{"formula": "tetragonal GeSiSn2", "sg": "P-4m2", "case": "-0.5% uniaxial strain along [110]", "xc": "LAK", "theoretical direct gap Eg,dir [eV]": 0.260}
{"formula": "tetragonal AsB3P2", "sg": "I-4m2", "case": "+1% uniaxial strain along [100]", "xc": "GW (G₀W₀@PBE)", "theoretical direct gap Eg,dir [eV]": 1.745}